Computed values

rock-salt BaO [Fm-3m], (110) surface, 9.9 Å film
functional: PBE+D4
calculated E<sub>g</sub>^dir: 1.421 eV
measured: bulk BaO (NaCl type, Fm-3m): smallest direct gap = 3.98 eV (single crystal, 2 K, direct gap at X point)

rock-salt potassium fluoride, (001) surface, slab thickness = 13.5 Å
functional: WC
remark: doubtful: the pseudopotential, basis or grid may have caused an error
calculated E<sub>g</sub>^dir: 5.510 eV
measured: bulk KF (rocksalt, Fm-3m): band gap = 10.7 eV

PbHgSe<sub>2</sub> [R3m], 2D sheet, 2 layers thick
functional: HSE06@PBE
calculated E<sub>g</sub>^dir: 0.751 eV

CaMg<sub>2</sub>Sb<sub>2</sub>, (0001)-oriented slab, ~8 Å thick, outermost Mg replaced by Cd
functional: HSE06@PBE
calculated E<sub>g</sub>^dir: 1.436 eV

hexagonal gallium nitride
functional: PBEsol
calculated E<sub>g</sub>^dir: 1.770 eV
measured: band gap = 3.4 eV (wurtzite, at Γ)

Ca2NCl [R-3m], (11-20) surface, 5.4 Å film
functional: r²SCAN+D3(BJ)-ATM
calculated E<sub>g</sub>^dir: 1.023 eV

rock-salt silver chloride [Fm-3m], (110) surface, slab thickness = 11.9 Å
functional: HSE06
calculated E<sub>g</sub>^dir: 2.566 eV
measured: bulk AgCl (Fm-3m): smallest direct gap = 5.15 eV

GeBrI [P3m1], 2D sheet, 2 layers thick
functional: HSE06@PBE
calculated E<sub>g</sub>^dir: 2.982 eV